Task: estimate the DFT-HSE06 result for a Ca-on-Al substitution paired with a Zr-on-Al substitution in alpha-Al<sub>2</sub>O<sub>3</sub> (space group R-3c, #167) (charge +2, spin 1, about C1 symmetry, nucleus: Al with 6 O at 1.79 to 2.16 Å, 2.16 Å from the atom with the most spin) (remark: the isotropic part lacks core polarization).
Answer: principal ²⁷Al hyperfine value (smallest in size) -11.6 MHz, principal ²⁷Al hyperfine value (middle in size) -12.3 MHz and principal ²⁷Al hyperfine value (largest in size) -12.6 MHz

Task: estimate the DFT-HSE06 result for B on Al's site next to Sc on Al's site in wurtzite AlN (space group P63mc) (charge +1, spin 1/2, about Cs symmetry, nucleus: Al with 4 N at 1.87 to 1.93 Å, 1.93 Å from the atom with the most spin) (remark: the isotropic part lacks core polarization).
Answer: principal ²⁷Al hyperfine value (smallest in size) -21.2 MHz, principal ²⁷Al hyperfine value (middle in size) -24.3 MHz and principal ²⁷Al hyperfine value (largest in size) -25.0 MHz